Simulation summary

- Cr2BaO5 in Pmmn, no. 59, uniaxial [001] strain of +4.5%, laterally clamped: PBEsol+DMFT maximum long-time d-shell magnetic moment in the paramagnetic phase 1.923 Bohr magnetons, largest instantaneous d-shell moment m_inst 2.290 Bohr magnetons